Simulation summary

- C6H18FeHgN4S5Sb2 (P-1): r2SCAN+rVV10 formation energy from the elements -0.2 eV atom⁻¹